Calculated properties

According to r²SCANh, SrMg15C8 (F-43m) has a volume of 14 Å³/atom.